{"compound": "TcP3", "space_group": "P21/m, #11", "method": "r2SCAN", "remark": "the crystal is unstable", "energy released on O2 uptake [eV per molecule]": 5.83}
{"compound": "RuFeO4", "space_group": "P21/c, #14", "method": "HSE06", "electronic band gap at the HSE06 level [eV]": 1.34}
{"compound": "ReCsBr4", "space_group": "P4/mmm, #123", "method": "r2SCAN", "magnetization M [Bohr magnetons per atom]": 0.00}
{"compound": "Mn2LaGe2", "space_group": "I4/mmm, #139", "method": "r2SCAN", "density [g/cm3]": 6.63, "E_compound − E_competing phases [meV/atom]": -136, "total density of states (TDOS) at EF [per eV per atom]": 0.42}
{"compound": "MgNaN", "space_group": "P-421m, #113", "method": "r2SCAN", "r2SCAN electronic dielectric constant": 5.08}
{"compound": "Sn3TlSrRb3", "space_group": "Cmc21, #36", "method": "r2SCAN", "density [g/cm3]": 4.30, "E_compound − E_competing phases [meV/atom]": 57, "cohesive energy of the solid [eV/atom]": 2.36}
{"compound": "Cu4AgLuS4", "space_group": "P21/c, #14", "method": "HSE06", "mean atomic volume [Å³ per atom]": 16.8}
{"compound": "Al2C3N6", "space_group": "Cmmm, #65", "method": "PBE", "formation energy [eV/atom]": -0.32}
{"compound": "BaYBO6C", "space_group": "P21/m, #11", "method": "r2SCAN", "shear modulus G [GPa]": 41, "Young's modulus E [GPa]": 104}
{"compound": "Pt5La3Si", "space_group": "P-62m, #189", "method": "r2SCAN", "magnetization M [Bohr magnetons per atom]": 0.00}
{"compound": "CoZr2Hf3Sb3", "space_group": "P63/mcm, #193", "method": "r²SCAN+rVV10", "maximum local moment m_max [Bohr magnetons]": 1.10, "saturation magnetization [T]": 0.00, "absolute DOS spin polarization at EF [%]": 0.0, "min(E_non-FM) − EFM [meV per magnetic atom]": -25.4}
{"compound": "Au5S2Br", "space_group": "Cmme, #67", "method": "r²SCAN+rVV10", "density [g/cm3]": 9.63, "E_compound − E_competing phases [meV/atom]": 11, "cohesive energy of the solid [eV/atom]": 3.40}
{"compound": "TiNi2Zn", "space_group": "Fm-3m", "method": "r2SCAN", "density [g/cm3]": 7.80, "E_compound − E_competing phases [meV/atom]": -16, "cohesive energy of the solid [eV/atom]": 4.28, "total density of states (TDOS) at EF [per eV per atom]": 0.66}
{"compound": "BaNi2CoO6", "space_group": "P312", "method": "r2SCAN", "density [g/cm3]": 5.31, "E_compound − E_competing phases [meV/atom]": 10, "cohesive energy of the solid [eV/atom]": 4.89}
{"compound": "WBaO4", "space_group": "P3121, #152", "method": "PBE", "density [g/cm3]": 5.50, "E_compound − E_competing phases [meV/atom]": 83, "cohesive energy of the solid [eV/atom]": 6.40, "measured": "WBaO4 (tetragonal, I41/a): density 6.4 g/cm³"}
{"compound": "PdKBr3", "space_group": "Pnma, #62", "method": "r2SCAN", "magnetization M [Bohr magnetons per atom]": 0.00}
{"compound": "PtPd6Co2", "space_group": "Cmmm, #65", "method": "r2SCAN", "theoretical E_gap [eV]": 0.00}
{"compound": "CdLaAsO", "space_group": "P4/nmm, #129", "method": "r2SCAN", "density [g/cm3]": 6.83, "E_compound − E_competing phases [meV/atom]": -83, "cohesive energy of the solid [eV/atom]": 4.70}
{"compound": "NaAg2CuF6", "space_group": "Fm-3m", "method": "r2SCAN", "maximum local moment m_max [Bohr magnetons]": 1.23, "saturation magnetization [T]": 0.00, "min(E_non-FM) − EFM [meV per magnetic atom]": -2}
{"compound": "Rb2GeCl4", "space_group": "I4/mmm, #139", "method": "r2SCAN", "formation energy [eV/atom]": -1.68}
{"compound": "YNiIr4", "space_group": "P6/mmm", "method": "r2SCAN", "magnetization M [Bohr magnetons per atom]": 0.00}
{"compound": "AcCs2Se2", "space_group": "R-3m, #166", "method": "r²SCAN+rVV10", "density [g/cm3]": 4.44, "E_compound − E_competing phases [meV/atom]": 22, "cohesive energy of the solid [eV/atom]": 3.82, "total density of states (TDOS) at EF [per eV per atom]": 0.50}
{"compound": "Tl2SiP2", "space_group": "Ibam, #72", "method": "r2SCAN", "density [g/cm3]": 6.46, "E_compound − E_competing phases [meV/atom]": 79, "cohesive energy of the solid [eV/atom]": 3.16, "total density of states (TDOS) at EF [per eV per atom]": 0.17}
{"compound": "TiCl2", "space_group": "P-3m1", "method": "rev-vdW-DF2", "density [g/cm3]": 3.42, "E_compound − E_competing phases [meV/atom]": 109, "total density of states (TDOS) at EF [per eV per atom]": 0.77, "measured": "density 3.1 g/cm³"}
{"compound": "HfAl2CdS6", "space_group": "P-3m1, #164", "method": "r²SCAN+rVV10", "magnetization M [Bohr magnetons per atom]": 0.00}
{"compound": "ThCs2Cl6", "space_group": "Fm-3m, #225", "method": "an optimally tuned hybrid with spin-orbit coupling", "theoretical E_gap [eV]": 8.57}
{"compound": "SnMnSe2Cl", "space_group": "C2/m, #12", "method": "r²SCAN+rVV10", "maximum local moment m_max [Bohr magnetons]": 4.35, "saturation magnetization [T]": 0.41, "absolute DOS spin polarization at EF [%]": 33, "min(E_non-FM) − EFM [meV per magnetic atom]": 40}
{"compound": "VCrO3", "space_group": "R3c, #161", "method": "r²SCAN+U", "density [g/cm3]": 5.05, "E_compound − E_competing phases [meV/atom]": 4}
{"compound": "CrK3Cl5", "space_group": "Cmcm, #63", "method": "r²SCAN+U+rVV10", "formation energy [eV/atom]": -1.88}
{"compound": "Cu2Ca2Li3As3", "space_group": "P63/mmc, #194", "method": "r²SCAN+rVV10", "formation energy [eV/atom]": -0.87}
{"compound": "Ti6AlGeH2", "space_group": "Fm-3m", "method": "PBEsol", "magnetization M [Bohr magnetons per atom]": 0.00}
{"compound": "La2Ni3As4", "space_group": "C222", "method": "r2SCAN", "bulk elastic modulus [GPa]": 104}